DFT results

Calculations on PbMg2O4 in P4122, #91 (temperature: 300, mass of: Pb, mass: 72.6) with Boltzmann equation in PET-MAD, on a structure that the potential relaxed and DFT didn't, with Pb's mass set to 72.6 yield an off-diagonal share of the phonon thermal conductivity at room temperature (BTE, machine-learned force field, mass of one atomic species changed) of 4.03 %, a Γ_4ph/Γ_total of heat-carrying modes (300 K, MLIP-based BTE, modified mass for one element) of 2.4 %, a mean free path above which phonons carry half of the heat at room temperature (Boltzmann transport equation, machine-learned potential, altered mass for one element) of 108.2 nm, an a-axis lattice thermal conductivity at room temperature (BTE, machine-learned potential, atomic mass of one element modified) of 13.45 W/m·K, a BTE-calculated LTC along the b axis at room temperature using a machine-learned force field with one element assigned a different mass of 13.45 W/m·K and a MLIP-based κ_ph parallel to c at room temperature from the Peierls–Boltzmann equation, with one element assigned a different atomic mass of 14.38 W/m·K. Calculations on K2NaLiSi4 in P21/c, #14 (temperature: 300, mass of: Na, mass: 39.1) with Boltzmann equation in PET-MAD, on a structure that the potential relaxed and DFT didn't, with Na's mass set to 39.1 yield an off-diagonal share of the phonon thermal conductivity at room temperature (BTE, machine-learned force field, mass of one atomic species changed) of 30.00 %, a Γ_4ph/Γ_total of heat-carrying modes (300 K, MLIP-based BTE, modified mass for one element) of 10.0 %, a mean free path above which phonons carry half of the heat at room temperature (Boltzmann transport equation, machine-learned potential, altered mass for one element) of 9.8 nm, an a-axis lattice thermal conductivity at room temperature (BTE, machine-learned potential, atomic mass of one element modified) of 0.63 W/m·K, a BTE-calculated LTC along the b axis at room temperature using a machine-learned force field with one element assigned a different mass of 0.75 W/m·K and a MLIP-based κ_ph parallel to c at room temperature from the Peierls–Boltzmann equation, with one element assigned a different atomic mass of 0.79 W/m·K. Calculations on HfO2 in P42/mnm, #136 (temperature: 300, mass of: Hf, mass: 48.0) with Boltzmann equation in PET-MAD, on a structure that the potential relaxed and DFT didn't, with Hf's mass set to 48 yield an off-diagonal share of the phonon thermal conductivity at room temperature (BTE, machine-learned force field, mass of one atomic species changed) of 1.15 %, a Γ_4ph/Γ_total of heat-carrying modes (300 K, MLIP-based BTE, modified mass for one element) of 4.2 %, a mean free path above which phonons carry half of the heat at room temperature (Boltzmann transport equation, machine-learned potential, altered mass for one element) of 36.2 nm, an a-axis lattice thermal conductivity at room temperature (BTE, machine-learned potential, atomic mass of one element modified) of 25.10 W/m·K, a BTE-calculated LTC along the b axis at room temperature using a machine-learned force field with one element assigned a different mass of 25.10 W/m·K and a MLIP-based κ_ph parallel to c at room temperature from the Peierls–Boltzmann equation, with one element assigned a different atomic mass of 35.44 W/m·K. Calculations on KV4O10F in Cmc21, #36 (temperature: 300, mass of: K, mass: 85.5) with Boltzmann equation in PET-MAD, on a structure that the potential relaxed and DFT didn't, with K's mass set to 85.5 yield an off-diagonal share of the phonon thermal conductivity at room temperature (BTE, machine-learned force field, mass of one atomic species changed) of 41.00 %, a Γ_4ph/Γ_total of heat-carrying modes (300 K, MLIP-based BTE, modified mass for one element) of 12.0 %, a mean free path above which phonons carry half of the heat at room temperature (Boltzmann transport equation, machine-learned potential, altered mass for one element) of 3.4 nm, an a-axis lattice thermal conductivity at room temperature (BTE, machine-learned potential, atomic mass of one element modified) of 0.70 W/m·K, a BTE-calculated LTC along the b axis at room temperature using a machine-learned force field with one element assigned a different mass of 1.62 W/m·K and a MLIP-based κ_ph parallel to c at room temperature from the Peierls–Boltzmann equation, with one element assigned a different atomic mass of 1.55 W/m·K. Calculations on LuScO3 in R-3, #148 (temperature: 300, mass of: Sc, mass: 175.0) with Boltzmann equation in PET-MAD, on a structure that the potential relaxed and DFT didn't, with Sc's mass set to 175 yield an off-diagonal share of the phonon thermal conductivity at room temperature (BTE, machine-learned force field, mass of one atomic species changed) of 2.74 %, a Γ_4ph/Γ_total of heat-carrying modes (300 K, MLIP-based BTE, modified mass for one element) of 3.9 %, a mean free path above which phonons carry half of the heat at room temperature (Boltzmann transport equation, machine-learned potential, altered mass for one element) of 99.5 nm, an a-axis lattice thermal conductivity at room temperature (BTE, machine-learned potential, atomic mass of one element modified) of 12.33 W/m·K, a BTE-calculated LTC along the b axis at room temperature using a machine-learned force field with one element assigned a different mass of 12.33 W/m·K and a MLIP-based κ_ph parallel to c at room temperature from the Peierls–Boltzmann equation, with one element assigned a different atomic mass of 12.20 W/m·K. Calculations on MgB2C2 in Pnnm, #58 (temperature: 300, mass of: Mg, mass: 9.0) with Boltzmann equation in PET-MAD, on a structure that the potential relaxed and DFT didn't, with Mg's mass set to 9 yield an off-diagonal share of the phonon thermal conductivity at room temperature (BTE, machine-learned force field, mass of one atomic species changed) of 0.59 %, a Γ_4ph/Γ_total of heat-carrying modes (300 K, MLIP-based BTE, modified mass for one element) of 4.6 %, a mean free path above which phonons carry half of the heat at room temperature (Boltzmann transport equation, machine-learned potential, altered mass for one element) of 44.8 nm, an a-axis lattice thermal conductivity at room temperature (BTE, machine-learned potential, atomic mass of one element modified) of 62.75 W/m·K, a BTE-calculated LTC along the b axis at room temperature using a machine-learned force field with one element assigned a different mass of 17.07 W/m·K and a MLIP-based κ_ph parallel to c at room temperature from the Peierls–Boltzmann equation, with one element assigned a different atomic mass of 102.52 W/m·K. Calculations on Be2GeO4 in R-3, #148 (temperature: 300, mass of: Be, mass: 24.3) with Boltzmann equation in PET-MAD, on a structure that the potential relaxed and DFT didn't, with Be's mass set to 24.3 yield an off-diagonal share of the phonon thermal conductivity at room temperature (BTE, machine-learned force field, mass of one atomic species changed) of 2.61 %, a Γ_4ph/Γ_total of heat-carrying modes (300 K, MLIP-based BTE, modified mass for one element) of 2.7 %, a mean free path above which phonons carry half of the heat at room temperature (Boltzmann transport equation, machine-learned potential, altered mass for one element) of 169.3 nm, an a-axis lattice thermal conductivity at room temperature (BTE, machine-learned potential, atomic mass of one element modified) of 23.41 W/m·K, a BTE-calculated LTC along the b axis at room temperature using a machine-learned force field with one element assigned a different mass of 23.41 W/m·K and a MLIP-based κ_ph parallel to c at room temperature from the Peierls–Boltzmann equation, with one element assigned a different atomic mass of 35.35 W/m·K. Calculations on In2Si2O7 in Fd-3m, #227 (temperature: 300, mass of: In, mass: 27.0) with Boltzmann equation in PET-MAD, on a structure that the potential relaxed and DFT didn't, with In's mass set to 27 yield an off-diagonal share of the phonon thermal conductivity at room temperature (BTE, machine-learned force field, mass of one atomic species changed) of 23.44 %, a Γ_4ph/Γ_total of heat-carrying modes (300 K, MLIP-based BTE, modified mass for one element) of 10.9 %, a mean free path above which phonons carry half of the heat at room temperature (Boltzmann transport equation, machine-learned potential, altered mass for one element) of 7.8 nm, an a-axis lattice thermal conductivity at room temperature (BTE, machine-learned potential, atomic mass of one element modified) of 5.12 W/m·K, a BTE-calculated LTC along the b axis at room temperature using a machine-learned force field with one element assigned a different mass of 5.12 W/m·K and a MLIP-based κ_ph parallel to c at room temperature from the Peierls–Boltzmann equation, with one element assigned a different atomic mass of 5.12 W/m·K. Calculations on HfIrAs in F-43m, #216 (temperature: 300, mass of: As, mass: 28.1) with Boltzmann equation in PET-MAD, on a structure that the potential relaxed and DFT didn't, with As's mass set to 28.1 yield an off-diagonal share of the phonon thermal conductivity at room temperature (BTE, machine-learned force field, mass of one atomic species changed) of 0.38 %, a Γ_4ph/Γ_total of heat-carrying modes (300 K, MLIP-based BTE, modified mass for one element) of 5.0 %, a mean free path above which phonons carry half of the heat at room temperature (Boltzmann transport equation, machine-learned potential, altered mass for one element) of 85.0 nm, an a-axis lattice thermal conductivity at room temperature (BTE, machine-learned potential, atomic mass of one element modified) of 18.70 W/m·K, a BTE-calculated LTC along the b axis at room temperature using a machine-learned force field with one element assigned a different mass of 18.70 W/m·K and a MLIP-based κ_ph parallel to c at room temperature from the Peierls–Boltzmann equation, with one element assigned a different atomic mass of 18.70 W/m·K. Calculations on MgIn2Te4 in P-42m, #111 (temperature: 300, mass of: Mg, mass: 200.6) with Boltzmann equation in PET-MAD, on a structure that the potential relaxed and DFT didn't, with Mg's mass set to 200.6 yield an off-diagonal share of the phonon thermal conductivity at room temperature (BTE, machine-learned force field, mass of one atomic species changed) of 1.05 %, a Γ_4ph/Γ_total of heat-carrying modes (300 K, MLIP-based BTE, modified mass for one element) of 11.4 %, a mean free path above which phonons carry half of the heat at room temperature (Boltzmann transport equation, machine-learned potential, altered mass for one element) of 70.7 nm, an a-axis lattice thermal conductivity at room temperature (BTE, machine-learned potential, atomic mass of one element modified) of 4.13 W/m·K, a BTE-calculated LTC along the b axis at room temperature using a machine-learned force field with one element assigned a different mass of 4.13 W/m·K and a MLIP-based κ_ph parallel to c at room temperature from the Peierls–Boltzmann equation, with one element assigned a different atomic mass of 3.07 W/m·K. With Boltzmann equation in PET-MAD, on a structure that the potential relaxed and DFT didn't, with K's mass set to 85.5, we obtain for orthorhombic KAlO2 (temperature: 300, mass of: K, mass: 85.5) an off-diagonal share of the phonon thermal conductivity at room temperature (BTE, machine-learned force field, mass of one atomic species changed) of 50.15 %, a Γ_4ph/Γ_total of heat-carrying modes (300 K, MLIP-based BTE, modified mass for one element) of 15.5 %, a mean free path above which phonons carry half of the heat at room temperature (Boltzmann transport equation, machine-learned potential, altered mass for one element) of 1.5 nm, an a-axis lattice thermal conductivity at room temperature (BTE, machine-learned potential, atomic mass of one element modified) of 1.62 W/m·K, a BTE-calculated LTC along the b axis at room temperature using a machine-learned force field with one element assigned a different mass of 1.62 W/m·K and a MLIP-based κ_ph parallel to c at room temperature from the Peierls–Boltzmann equation, with one element assigned a different atomic mass of 1.89 W/m·K. With Boltzmann equation in PET-MAD, on a structure that the potential relaxed and DFT didn't, with Ac's mass set to 144, we obtain for LaAl2AcO6 in Fm-3m, #225 (temperature: 300, grain: 20, mass of: Ac, mass: 144.0) an off-diagonal share of the phonon thermal conductivity at room temperature (BTE, machine-learned force field, mass of one atomic species changed) of 5.00 %, a Γ_4ph/Γ_total of heat-carrying modes (300 K, MLIP-based BTE, modified mass for one element) of 9.0 %, a mean free path above which phonons carry half of the heat at room temperature (Boltzmann transport equation, machine-learned potential, altered mass for one element) of 7.8 nm, an a-axis lattice thermal conductivity at room temperature (BTE, machine-learned potential, atomic mass of one element modified) of 10.43 W/m·K, a BTE-calculated LTC along the b axis at room temperature using a machine-learned force field with one element assigned a different mass of 10.43 W/m·K and a MLIP-based κ_ph parallel to c at room temperature from the Peierls–Boltzmann equation, with one element assigned a different atomic mass of 10.43 W/m·K. Calculations on BaCaMgWN4 in P21/c (temperature: 300, mass of: Ca, mass: 138.9) with Boltzmann equation in PET-OMat, on a structure that the potential relaxed and DFT didn't, with Ca's mass set to 138.9 yield an off-diagonal share of the phonon thermal conductivity at room temperature (BTE, machine-learned force field, mass of one atomic species changed) of 22.92 %, a Γ_4ph/Γ_total of heat-carrying modes (300 K, MLIP-based BTE, modified mass for one element) of 12.7 %, a mean free path above which phonons carry half of the heat at room temperature (Boltzmann transport equation, machine-learned potential, altered mass for one element) of 4.0 nm, an a-axis lattice thermal conductivity at room temperature (BTE, machine-learned potential, atomic mass of one element modified) of 1.18 W/m·K, a BTE-calculated LTC along the b axis at room temperature using a machine-learned force field with one element assigned a different mass of 1.67 W/m·K and a MLIP-based κ_ph parallel to c at room temperature from the Peierls–Boltzmann equation, with one element assigned a different atomic mass of 1.45 W/m·K. Calculations on HfGe2O6 in P42/mnm (temperature: 300, grain: 20, mass of: Hf, mass: 72.6) with Boltzmann equation in PET-MAD, on a structure that the potential relaxed and DFT didn't, with Hf's mass set to 72.6 yield an off-diagonal share of the phonon thermal conductivity at room temperature (BTE, machine-learned force field, mass of one atomic species changed) of 4.98 %, a Γ_4ph/Γ_total of heat-carrying modes (300 K, MLIP-based BTE, modified mass for one element) of 3.0 %, a mean free path above which phonons carry half of the heat at room temperature (Boltzmann transport equation, machine-learned potential, altered mass for one element) of 28.5 nm, an a-axis lattice thermal conductivity at room temperature (BTE, machine-learned potential, atomic mass of one element modified) of 14.28 W/m·K, a BTE-calculated LTC along the b axis at room temperature using a machine-learned force field with one element assigned a different mass of 14.28 W/m·K and a MLIP-based κ_ph parallel to c at room temperature from the Peierls–Boltzmann equation, with one element assigned a different atomic mass of 19.84 W/m·K. Calculations on HgBe5Pd2Te8 in P-4m2, #115 (temperature: 300, mass of: Hg, mass: 9.0) with Boltzmann equation in PET-MAD, on a structure that the potential relaxed and DFT didn't, with Hg's mass set to 9 yield an off-diagonal share of the phonon thermal conductivity at room temperature (BTE, machine-learned force field, mass of one atomic species changed) of 1.90 %, a Γ_4ph/Γ_total of heat-carrying modes (300 K, MLIP-based BTE, modified mass for one element) of 9.5 %, a mean free path above which phonons carry half of the heat at room temperature (Boltzmann transport equation, machine-learned potential, altered mass for one element) of 33.0 nm, an a-axis lattice thermal conductivity at room temperature (BTE, machine-learned potential, atomic mass of one element modified) of 9.39 W/m·K, a BTE-calculated LTC along the b axis at room temperature using a machine-learned force field with one element assigned a different mass of 9.39 W/m·K and a MLIP-based κ_ph parallel to c at room temperature from the Peierls–Boltzmann equation, with one element assigned a different atomic mass of 1.59 W/m·K. With Boltzmann equation in PET-MAD, on a structure that the potential relaxed and DFT didn't, with Ca's mass set to 173, we obtain for Ca2SiO4 in P21/c, #14 (temperature: 300, mass of: Ca, mass: 173.0) an off-diagonal share of the phonon thermal conductivity at room temperature (BTE, machine-learned force field, mass of one atomic species changed) of 18.45 %, a Γ_4ph/Γ_total of heat-carrying modes (300 K, MLIP-based BTE, modified mass for one element) of 7.8 %, a mean free path above which phonons carry half of the heat at room temperature (Boltzmann transport equation, machine-learned potential, altered mass for one element) of 16.7 nm, an a-axis lattice thermal conductivity at room temperature (BTE, machine-learned potential, atomic mass of one element modified) of 1.90 W/m·K, a BTE-calculated LTC along the b axis at room temperature using a machine-learned force field with one element assigned a different mass of 2.13 W/m·K and a MLIP-based κ_ph parallel to c at room temperature from the Peierls–Boltzmann equation, with one element assigned a different atomic mass of 1.77 W/m·K.